Simulation summary

harmonic transition-state theory on optB88-vdW//rev-vdW-DF2 predicts that the decomposition of SiClI* into SiCl* and I* over the Mo/Si-terminated (110) facet of MoSi2 in its tetragonal phase (remark: the same calculation in rev-vdW-DF2 missed its lab check on barriers; no saddle, as the path falls straight to the products) has a log10 k_fwd (s⁻¹) at 200 °C of 11.0, a log10 k_fwd (s⁻¹) at 300 °C of 11.3, a log10 k_fwd (s⁻¹) at 400 °C of 11.5 and a log10 of the reverse rate coefficient in s⁻¹ per surface site at 300 °C, for unit coverages of the reacting species of 10.0. DFT-r2SCAN gives O_i–O_i in β-Si3N4 (overall spin moment 0 μB when the defect charge is 0, 1 μB when it is -1, metastable arrangement when it is 0) (remark: from an extrapolated curve; such barriers missed their lab check, and real ones can be far lower) a Marcus electron-capture barrier, q = 0 of 2.05 eV, a ΔEb for hole capture, q = -1 (classical, from potential energy curves along the configuration coordinate) of 0.00 eV and a Marcus-theory energy barrier to hole capture, initial charge -1 of 0.00 eV. LAK on r²SCAN geometries gives GaP (F-43m) with Mg on 6.25% of the Ga sites (1.5×10²¹ cm⁻³) (periodic array of neutral dopants, at the undoped r2SCAN lattice, no spin-orbit coupling) (remark: not checked against measurements) a Fermi energy measured down from the top of the valence band in the dopant-free host with as many holes and a uniform neutralizing background of 0.321 eV. HISS predicts that Tc_Ti in rutile TiO2 in No. 136 (M_tot = 0 μ_B at q = +3, M_tot = 1 μ_B at q = +2) (remark: depends on the cell's size; such values missed their lab check) has a photon energy of vertical emission on electron capture at charge +3, if radiative of 2.03 eV and a vertical photoionisation energy for electron release from charge state +2 of 4.05 eV. RPBE//rev-vdW-DF2 gives H transfer from adsorbed SiH2Cl to the Si/Ti-terminated C54-TiSi2(131) surface (unit cell with a < b < c) to give SiHCl* and H* an activation energy from the adsorbed reactant of 0.35 eV. DFT-r2SCAN predicts that vacancy-mediated diffusion of substitutional Pd paired with a vacancy on the Ni sublattice along the Σ3 (111)[1-10] symmetric tilt boundary of CsCl-type NiAl (remark: not checked against measurements; a lower path may exist) has an activation energy for migration along [1-10] of 2.66 eV, an activation energy for migration along [11-2] of 2.66 eV, a migration barrier along the easiest direction, referenced to bulk of -0.08 eV and a migration barrier in the easiest direction minus the bulk's, plus the segregation energy of -0.51 eV. DFT-r2SCAN gives Li diffusion via vacancies in VN in No. 187 (occupying the V lattice site, associated with a missing V atom) (remark: a structure wasn't relaxed in its final electronic state) a QTAIM (Bader) net atomic charge of Li at the saddle point of 0.85 e, a transition-state lithium magnetic moment of 0.03 μ_B, a V_rel (saddle point) of -0.8 Å³, a d_min(Li-N) at the TS of 1.96 Å and a d_min(Li-V) at the TS of 2.31 Å. r²SCAN+rVV10 predicts that the band of the up-and-down vibration of H bonded to three Mo (mixed with the in-plane vibration of H bonded to three Mo; one mode per cell) at the reacting site after the step SiH4 → SiH3* + H* on bare Mo(110) (1.1 nm² cell) (remark: not checked against measurements; the product may have lower forms) has an IIR per cell (E ⊥ surface) of 0.2 km/mol. DFT-r2SCAN predicts that Os_Al in NbAl3 in No. 139 (lowest-energy inequivalent site) has an Os Bader charge of -3.92 e, a magnetic moment on the Os atom of 0.44 μ_B, a V_rel of 1.1 Å³, a d_min(Os-Al) of 2.65 Å and a d_min(Os-Nb) of 2.90 Å. r²SCAN on r²SCAN+rVV10 geometries predicts that the adsorbed product of the step NMe2* → MeN=CH2* + H* (earlier: NMe2 is adsorbed alone) on bare (111)-oriented iridium surface (adsorption density 0.98 nm⁻²) (remark: the product may have lower forms) has a Φ_(surface+adsorbate) of 4.74 eV. DFT-r2SCAN predicts that N_O defect near the interface between amorphous HfO2 and the amorphous InGaZn4O7 beneath it (interface 2, depth 2.9 Å into a-InGaZn4O7, CN(Ga) = 1, CN(Zn) = 3) (remark: one site in one model; shallow levels aren't counted; includes a wider rearrangement of the stack; a more oxidized form may be more stable; its depth differs with its charge) has a stable charge state q at EF = EV (amorphous InGaZn4O7) of 5 e and a stable charge state with the Fermi level at the conduction band minimum of a-InGaZn4O7 of -1 e. r²SCAN with half a core hole predicts that an O atom (neighbours Zn at 1.91 Å (which has 4 O), Zn at 1.91 Å (4 O), In at 2.05 Å (6 O)) in a-In-Zn-O (cation ratio In:Zn = 1:3) (pristine, quenched model 6, 1 eV broadening, energies calibrated against the measured ZnO peak) (remark: such values missed their lab check; a learned potential made the glass) has an onset energy of the oxygen K-edge NEXAFS spectrum at the 0.25 Mb level of 531.15 eV, an O K-edge XAS centroid (528–548 eV) of 538.67 eV, an energy of the 1st of 2 peaks in the oxygen K-edge X-ray absorption spectrum of 534.3 eV and an energy of the 2nd of 2 peaks in the O K-edge XANES of 538.5 eV. RPBE at r²SCAN's lattice gives Se_As–C_As in zinc blende GaAs (charge 0, Cs symmetry, local vibrational mode: the 3rd highest of 3, mainly a stretch of Ga-C) a harmonic frequency calculated in the 64-atom host supercell with one k-point of 543 cm^-1. HSE06 ΔSCF on r²SCAN geometries predicts that a Zn atom (neighbours O at 1.86, 1.92, 1.98 and 1.99 Å; nearest metal Zn at 2.98 Å; 2.44 Å from the defect) at interstitial H (charge +1; as a hydroxyl; nearest metals Zn at 2.4 Å, Zn at 2.4 Å, Zn at 2.5 Å, Ga at 2.6 Å and Zn at 2.6 Å) in amorphous In-Ga-Zn oxide (In:Ga:Zn = 1:3:6) (remark: not checked against measurements; a learned potential made the glass; without the cell's charged background, about 0.2 eV higher per unit of positive charge) has a ΔBE(Zn 2p) relative to the Zn mean in the defect-free film of -0.27 eV. PBEsol on r²SCAN geometries predicts that Ta_Al in TiAlN2 in No. 141 (atomically ordered alloy) (remark: not checked against measurements) has a defect formation energy of dissolved Ta, chemical potentials fixed by bulk Ta and bulk Al of -0.34 eV. HSE06 ΔSCF on r²SCAN+rVV10 geometries predicts that a Cl atom (in CH3Cl2Si; bonded to Si; one of 2 alike) of reacted SiMeCl3 (split into CH3Cl2Si (on O) and Cl (on Hf)) on amorphous HfO2 surface with OH at an areal density of 6.7 nm⁻² (adsorption density 0.84 nm⁻²) (remark: not checked against measurements; one small patch, and a learned potential made the glass; other products may be lower) has a core-level Cl 2p3/2 binding-energy shift (relative to Cl bonded to Si in gaseous SiMeCl3) of -1.39 eV. rev-vdW-DF2 gives HCHO* → HCO* + H* on acac-precovered Ru(0001) (2.5 acac/nm²) (1.59 nm² cell, acac: acetylacetonate) (remark: not checked against measurements; an adsorbed state may be short-lived) a ΔE of reaction with adsorbates at infinite separation of -0.45 eV. r²SCAN ΔSCF predicts that an O atom (neighbours Ga at 1.86 Å (which has 4 O), Ga at 2.02 Å (5 O), In at 2.12 Å (6 O), In at 2.18 Å (6 O)) in amorphous phase of In-Ga-Zn-O with 3:2:1 cation stoichiometry (defect-free, melt-quenched sample 5) (remark: not checked against measurements; a learned potential made the glass) has a ΔBE(O 1s) relative to the O mean in the defect-free film of 0.40 eV. optB86b-vdW on r²SCAN geometries predicts that Ge diffusion via vacancies in RuTi in No. 221 (occupying the Ti lattice site, associated with a missing Ti atom) (remark: not checked against measurements) has a vacancy–solute binding energy, positive for attraction of -0.01 eV. DFT-PBEsol gives a lone Co adatom on stepped Zr(0001) at the B step (triangular microfacet) (remark: the same calculation in r2SCAN+rVV10 missed its lab check on barriers; a lower route may have been missed; functionals disagree on its spin) an activation energy for adatom hopping on the upper terrace of 0.318 eV. DFT-r2SCAN predicts that a Zn atom (with a share of the trapped electrons; neighbours O at 1.93, 2.01 and 2.09 Å; nearest metal In at 2.62 Å; 4.12 Å from the defect) at interstitial H (charge -1; as a hydroxyl; nearest metals Ga at 2.4 Å, In at 2.5 Å, Ga at 2.5 Å, Zn at 2.6 Å and Zn at 2.6 Å) in amorphous In-Ga-Zn oxide (In:Ga:Zn = 5:1:6) (remark: not checked against measurements; a learned potential made the glass; it may ionize in a larger cell; metals trap two of the electrons, and in HSE06 such forms are almost never as stable as charge +1; includes a lasting rearrangement of the glass; without the cell's charged background, about 0.2 eV higher per unit of positive charge; with the core hole its sign may differ) has a Zn 1s binding energy shift in the initial-state approximation, relative to the Zn mean in the pristine film of 0.75 eV and a Zn 1s binding energy shift without final-state effects, relative to the same atom in the absence of the defect of 0.53 eV. DFT-HSE06 gives Fe_Ga–F_O in monoclinic Ga2O3 (charge 0, spin 2, on the O site with 3 Ga at a mean 1.91 Å and the Ga site with 6 O at a mean 2.00 Å, about C1 symmetry) a total spin-up minus spin-down population of the F atoms of 0.03 electrons, a total spin-up minus spin-down population of the Fe atoms of 3.70 electrons, a total spin-up minus spin-down population of the Ga atoms of 0.02 electrons and a total spin-up minus spin-down population of the O atoms of 0.25 electrons. HSE06-D3(BJ) on r²SCAN+rVV10 geometries predicts that a 6-layer stack of BN in Ab Bc Ab Bc Ca Bc stacking (anion positions in capital letters, lowest atomic plane first) (remark: not checked against measurements) has an electrostatic potential jump from the vacuum below to the vacuum above of 119.1 mV and a vertical electric polarisation P_2D (upwards taken as positive) of 1.055 pC/m. B2GP-PLYP-D3(BJ)//ωB97X-D3(BJ) predicts that the gas-phase dissociative ionization e⁻ + MnCp(CO)(PF3) → MnCp(PF3)⁺ + CO + 2 e⁻ (remark: not checked against measurements; a ground state's spin is unsure; spin-contaminated) has a thermochemical threshold at 0 K of 7.53 eV.